Calculated properties

tetragonal ZnCN2(110)/X1-La2SiO5(100) was studied in r²SCAN+rVV10, where its work of separation equals 0.87 J/m², its shortest distance across equals 1.93 Å and its interface dipole equals 1.81 eV.

the Pt(111)–MgCO3(10−14) interface was studied in r²SCAN+rVV10 (remark: this method failed a lab check: a work of adhesion's change between two substrates), where its work of separation equals 0.55 J/m², its work of adhesion (at most twice the metal's surface energy) equals 0.55 J/m² and its contact angle equals 138 degrees.